First-principles data

TiIr3O8 (C2/m), uniaxial [010] strain of +1.2%; GGA-PBEsol; lattice constant a: 8.998 Å; lattice parameter b: 6.263 Å; c: 4.510 Å; ρ_calc: 9.833 g cm⁻³; nearest-neighbor distance averaged over all atoms: 1.958 Å; shortest bond length from O to its first coordination sphere: 1.954 Å
InAlO3 (Cm); LDA; calculated band gap: 2.00 eV
Co10B4CTe (I422), biaxial ε_∥ = -3%, (001) plane; GGA-PBE; lattice constant a: 5.202 Å; c: 10.76 Å; ρ_calc: 8.807 g cm⁻³; nearest-neighbor distance averaged over all atoms: 2.029 Å; shortest bond length from C to its first coordination sphere: 2.074 Å; distance from C to its farthest first-shell neighbor: 2.074 Å
Mg3ZnS4 (Pm-3m), -0.75% biaxial strain in the (001) plane; RPBE; mean atomic volume: 17.9 Å³/atom